First-principles data

GdMn2O5 [No. 55], transition: Néel by r2SCAN fit to orders, Monte Carlo => Néel temperature from energy mapping 39 K; vs lab value: Néel temperature 40 K (single crystal, approximate, onset of incommensurate magnetic order, x-ray magnetic scattering)